With DFT-HSE06, we obtain for Cs4Mg2Cd2As3P (space group Fmm2) an energy of mixing from Cs2MgCdP2 and Cs2MgCdAs2 in the P-4m2 structure of 1.627 meV/atom.